- AlAuS₂ in C2/c: r²SCAN+rVV10 electron mass within layers 0.66 m_e, electron density of states mass 2.6 m_e, effective density of conduction states at 300 K 1e+20 per cm³, distance to the next conduction band 0.00 eV, hole mass 1.0 m_e, hole mass within layers 0.89 m_e
- Ga₂CdBr₂Cl₂ in C2/m: r²SCAN+rVV10 electron mass within layers 0.55 m_e, electron density of states mass 0.85 m_e, effective density of conduction states at 300 K 2e+19 per cm³, distance to the next conduction band 1.08 eV, hole mass 1.7 m_e, hole mass within layers 1.8 m_e
- HfNAt in Pmmn: r²SCAN+rVV10 electron mass within layers 0.28 m_e, electron density of states mass 1.2 m_e, effective density of conduction states at 300 K 3.1e+19 per cm³, distance to the next conduction band 1.45 eV, hole mass 0.33 m_e, hole mass within layers 0.24 m_e
- BePbF₄ in Pnma: r²SCAN+rVV10 electron mass within layers 0.79 m_e, electron density of states mass 1.3 m_e, effective density of conduction states at 300 K 3.5e+19 per cm³, distance to the next conduction band 0.00 eV, hole mass 3.9 m_e, hole mass within layers 4.4 m_e
- PbLiRbSe₂ in C2/m: r²SCAN+rVV10 electron mass within layers 0.30 m_e, electron density of states mass 0.40 m_e, effective density of conduction states at 300 K 6.4e+18 per cm³, distance to the next conduction band 0.96 eV, hole mass 2.0 m_e, hole mass within layers 2.3 m_e
- ZrSeSBr₂ in P-1: r²SCAN+rVV10 electron mass within layers 4.8 m_e, electron density of states mass 4.9 m_e, effective density of conduction states at 300 K 2.8e+20 per cm³, distance to the next conduction band 0.64 eV, hole mass 1.6 m_e, hole mass within layers 2.2 m_e
- In₂Te₃ in Cm: r²SCAN+rVV10 electron mass within layers 0.31 m_e, electron density of states mass 0.27 m_e, effective density of conduction states at 300 K 3.4e+18 per cm³, distance to the next conduction band 0.84 eV, hole mass 0.48 m_e, hole mass within layers 0.96 m_e; vs measured: In2Te3 (F-43m): hole mass = 1.23 m_e (300 K)
- Cu2Br13 in P-1: r²SCAN+rVV10 electron mass within layers 6.4 m_e, electron density of states mass 7.9 m_e, effective density of conduction states at 300 K 5.6e+20 per cm³, distance to the next conduction band of its spin 0.94 eV, hole mass 4.5 m_e, hole mass within layers 3.3 m_e
- RhTeCl in C2/m: r²SCAN+rVV10 electron mass within layers 0.47 m_e, electron density of states mass 1.9 m_e, effective density of conduction states at 300 K 6.4e+19 per cm³, distance to the next conduction band 0.36 eV, hole mass 1.5 m_e, hole mass within layers 1.8 m_e
- Sn₃F₈ in P2₁/c: r²SCAN+rVV10 electron mass within layers 0.71 m_e, electron density of states mass 1.3 m_e, effective density of conduction states at 300 K 3.6e+19 per cm³, distance to the next conduction band 0.27 eV, hole mass 3.4 m_e, hole mass within layers 3.5 m_e
- CaH₂At₂ in C2/m: r²SCAN+rVV10 electron mass within layers 0.60 m_e, electron density of states mass 1.3 m_e, effective density of conduction states at 300 K 3.9e+19 per cm³, distance to the next conduction band 1.13 eV, hole mass 1.2 m_e, hole mass within layers 0.81 m_e
- VIBr in P2₁/m: r²SCAN+U+rVV10 electron mass within layers 2.3 m_e, electron density of states mass 6.6 m_e, effective density of conduction states at 300 K 4.2e+20 per cm³, distance to the next conduction band of its spin 0.00 eV, hole mass 11 m_e, hole mass within layers 7.3 m_e
- LuBr3 in C2/m: r²SCAN+rVV10 electron mass within layers 0.86 m_e, electron density of states mass 1.2 m_e, effective density of conduction states at 300 K 3.3e+19 per cm³, distance to the next conduction band 0.23 eV, hole mass 1.6 m_e, hole mass within layers 4.0 m_e
- Cm₂Br₅ in P2₁/m: r²SCAN+rVV10 electron mass within layers 17 m_e, electron density of states mass 13 m_e, effective density of conduction states at 300 K 1.2e+21 per cm³, distance to the next conduction band of its spin 0.00 eV, hole mass 2.3 m_e, hole mass within layers 2.2 m_e
- CaGeBr4 in C2/m: r²SCAN+rVV10 electron mass within layers 0.41 m_e, electron density of states mass 0.69 m_e, effective density of conduction states at 300 K 1.4e+19 per cm³, distance to the next conduction band 1.00 eV, hole mass 1.2 m_e, hole mass within layers 1.0 m_e
- KScGe2Br8 in P-1: r²SCAN+rVV10 electron mass within layers 1.3 m_e, electron density of states mass 3.3 m_e, effective density of conduction states at 300 K 1.5e+20 per cm³, distance to the next conduction band 0.10 eV, hole mass 3.1 m_e, hole mass within layers 3.1 m_e